DFT results

When HfSb (P2₁3, #198) (DFT-r2SCAN optimised crystal structure) is calculated with r2SCAN + SOC, the areal ballistic conductance for transport normal to the (001) plane is 0.389 ×10¹⁵ S/m², the areal ballistic conductance for transport normal to the (110) plane is 0.386 ×10¹⁵ S/m² and the areal ballistic conductance for transport normal to the (111) plane is 0.396 ×10¹⁵ S/m². When TiSnSb (Fddd) (r2SCAN structure, axes a < b < c) is calculated with hybrid DFT (HSE06), the areal ballistic conductance for transport normal to the (111) plane is 0.363 ×10¹⁵ S/m². We ran LAK on SrPtSb (P-6m2) (r2SCAN structure) (remark: without dispersion, so weakly bound layers or chains may lie too far apart) and found that its areal ballistic conductance for transport normal to the (0001) plane is 0.262 ×10¹⁵ S/m², its areal ballistic conductance for transport normal to the (10-10) plane is 0.495 ×10¹⁵ S/m², its areal ballistic conductance for transport normal to the (11-20) plane is 0.517 ×10¹⁵ S/m² and its areal ballistic conductance for transport normal to the (10-11) plane is 0.448 ×10¹⁵ S/m². When Pt₂Al (Pmma, #51) (crystal structure from r²SCAN, cell edges b, c, a in order of increasing length) is calculated with DFT (r2SCAN), the areal ballistic conductance for transport normal to the (111) plane is 0.156 ×10¹⁵ S/m². When ZrPtGe (Pnma, #62) (crystal structure from r2SCAN, cell edges b, a, c in order of increasing length) is calculated with hybrid DFT (HSE06) (remark: its Fermi surface is small, so slight doping could change this greatly), the areal ballistic conductance for transport normal to the (001) plane is 0.0340 ×10¹⁵ S/m², the areal ballistic conductance for transport normal to the (100) plane is 0.0313 ×10¹⁵ S/m², the areal ballistic conductance for transport normal to the (010) plane is 0.0499 ×10¹⁵ S/m², the areal ballistic conductance for transport normal to the (110) plane is 0.0468 ×10¹⁵ S/m², the areal ballistic conductance for transport normal to the (101) plane is 0.0333 ×10¹⁵ S/m² and the areal ballistic conductance for transport normal to the (011) plane is 0.0470 ×10¹⁵ S/m². We ran hybrid DFT (HSE06) on beta-WB (Cmcm) (r2SCAN structure, axes c < a < b) and found that its areal ballistic conductance for transport normal to the (111) plane is 1.03 ×10¹⁵ S/m². When Ba₃Hg₁₀In (Immm, #71) (crystal structure from r²SCAN, cell edges a, b, c in order of increasing length) is calculated with r2SCAN + SOC, the areal ballistic conductance for transport normal to the (111) plane is 0.245 ×10¹⁵ S/m². When PbTa3S6 (P63/mcm) (r2SCAN structure) is calculated with DFT (r2SCAN), the areal ballistic conductance for transport normal to the (0001) plane is 0.0579 ×10¹⁵ S/m², the areal ballistic conductance for transport normal to the (10-10) plane is 0.243 ×10¹⁵ S/m², the areal ballistic conductance for transport normal to the (11-20) plane is 0.245 ×10¹⁵ S/m² and the areal ballistic conductance for transport normal to the (10-11) plane is 0.231 ×10¹⁵ S/m². When LuZn₃ (Pnma, #62) (crystal structure from r2SCAN, cell edges b, a, c in order of increasing length) is calculated with DFT-PBEsol, the areal ballistic conductance for transport normal to the (001) plane is 0.341 ×10¹⁵ S/m², the areal ballistic conductance for transport normal to the (100) plane is 0.456 ×10¹⁵ S/m², the areal ballistic conductance for transport normal to the (010) plane is 0.529 ×10¹⁵ S/m², the areal ballistic conductance for transport normal to the (110) plane is 0.519 ×10¹⁵ S/m², the areal ballistic conductance for transport normal to the (101) plane is 0.458 ×10¹⁵ S/m² and the areal ballistic conductance for transport normal to the (011) plane is 0.512 ×10¹⁵ S/m². We ran hybrid DFT (HSE06) on La₂MgNi₂ (P4/mbm, #127) (DFT-r2SCAN optimised crystal structure) and found that its areal ballistic conductance for transport normal to the (001) plane is 0.446 ×10¹⁵ S/m², its areal ballistic conductance for transport normal to the (100) plane is 0.369 ×10¹⁵ S/m², its areal ballistic conductance for transport normal to the (110) plane is 0.365 ×10¹⁵ S/m², its areal ballistic conductance for transport normal to the (101) plane is 0.449 ×10¹⁵ S/m² and its areal ballistic conductance for transport normal to the (111) plane is 0.439 ×10¹⁵ S/m². We ran hybrid DFT (HSE06) on MoNiP₂ (P6₃/mmc, #194) (DFT-r2SCAN optimised crystal structure) and found that its areal ballistic conductance for transport normal to the (0001) plane is 0.314 ×10¹⁵ S/m², its areal ballistic conductance for transport normal to the (10-10) plane is 0.297 ×10¹⁵ S/m², its areal ballistic conductance for transport normal to the (11-20) plane is 0.292 ×10¹⁵ S/m² and its areal ballistic conductance for transport normal to the (10-11) plane is 0.303 ×10¹⁵ S/m². We ran DFT-PBEsol on BaAg2As2 (I4/mmm) (r2SCAN structure) and found that its areal ballistic conductance for transport normal to the (001) plane is 0.362 ×10¹⁵ S/m², its areal ballistic conductance for transport normal to the (100) plane is 0.210 ×10¹⁵ S/m², its areal ballistic conductance for transport normal to the (110) plane is 0.221 ×10¹⁵ S/m², its areal ballistic conductance for transport normal to the (101) plane is 0.236 ×10¹⁵ S/m² and its areal ballistic conductance for transport normal to the (111) plane is 0.232 ×10¹⁵ S/m².